Calculated properties

HSE06 gives Li5PSe in P4/mmm a calculated VBM–CBM gap of 2.00 eV.